Calculated properties

Ti4TaGe3 (I4/mcm), (411) surface
functional: r²SCAN
electron work function: 3.96 eV

Mn3FeCo4(110) surface (No. 123)
functional: r²SCAN
electron work function: 4.52 eV

Zr3SnN(150) surface (No. 63)
functional: r²SCAN
electron work function: 3.46 eV

Fe3Ge(221) surface (No. 221)
functional: r²SCAN
electron work function: 4.30 eV